With DFT (r2SCAN), we obtain for YZr₃N₄ [#221] a calculated bandgap of 0.00 eV. With r2SCAN+rVV10, we obtain for LaGaSe₂ [#166] a volume per atom of 29.1 Å³/atom. Calculations on a (112)-oriented HfTaAl₆ surface [#123] with DFT-PBEsol yield a work function φ of 4.20 eV. Calculations on AcPd₂Al₅ [#71] with DFT (r2SCAN) yield a total magnetic moment per atom of 0.00 Bohr magnetons per atom. With optB86b-vdW, we obtain for ZrW₂O₈ (zirconium tungstate) [#12] a total magnetic moment per atom of 0.00 Bohr magnetons per atom. With r2SCANh, we obtain for Y₃AcBi₈Ta₄O₂₈ [#10] a total magnetic moment per atom of 0.00 Bohr magnetons per atom. With DFT (r2SCAN), we obtain for a (001)-oriented SmTiNi surface [#129] (remark: on (001), N next to Sm, H to Ni and Sm) a r2SCAN activation energy for dissociation of adsorbed NH₃ of 0.47 eV and a DFT-r2SCAN transition-state energy for bond cleavage in NH₃ of -0.244 eV. With r2SCAN+rVV10, we obtain for Y₃AlN [#221] a ρ_calc of 4.75 g/cm³, an energy above the convex hull of competing phases of -73 meV/atom, an atomization energy per atom of 5.41 eV/atom and an electronic DOS g(E_F) of 0.40 per eV per atom. Calculations on the (31-42) surface of PdAl [R-3] with r2SCAN+rVV10 yield a surface energy per unit area of 1.86 J/m². Calculations on Cu4HfTe4 [I-42m] with r2SCAN+rVV10 yield a formation energy of -0.33 eV/atom. With G0W0 from r2SCAN, we obtain for N₂O (dinitrogen oxide) [#62] a calculated lowest direct G₀W₀ quasiparticle gap including SOC of 11.12 eV and a calculated direct QP gap minus fundamental QP gap (G_0W_0, SOC included) of 0.00 eV. With DFT (r2SCAN), we obtain for a neutral vacant nickel site (VNi) in CaNi₂Si [#194] (Ni-rich) a defect formation energy of 0.93 eV. With r2SCAN+rVV10, we obtain for Sc₃SbTe₂ [#71] a total magnetic moment per atom of 0.00 Bohr magnetons per atom. With DFT (r2SCAN), we obtain for a (102̄)-oriented Ni₃PdGe₄ surface [#11] (spin polarisation off) a work function φ of 4.92 eV. With r2SCAN+rVV10, we obtain for La₂Rh₃Sn₅ [#72] (remark: the magnetic order is undecided) a total magnetic moment per atom of 0.00 Bohr magnetons per atom. Calculations on BN (boron nitride) [#216] with r2SCAN+rVV10 yield a total magnetic moment per atom of 0.00 Bohr magnetons per atom.